Simulation summary

At the r2SCAN level, TiCuCsSe₃ in P2₁/m shows an average distance between Cs and its 6 nearest neighbours of 3.599 Å.

According to r2SCAN, K₅CsS₆ in Amm2 has an average distance between Cs and its 6 nearest neighbours of 3.461 Å.